Calculated properties

Br4CaPb (space group #10) by r²SCAN shifted to the HSE06 gap + SOC -> n (λ = 589 nm, E nearly ⊥ bc) 2.05, refractive index n along [010] at λ = 589 nm 2.14, 589 nm refractive index for polarization 5° off the c-axis 2.17
Ba5Ga2Zn5 (space group #12) by r2SCAN meta-GGA -> spontaneous magnetization 0.020 T, spin polarization of the density of states at the Fermi level 0.0 %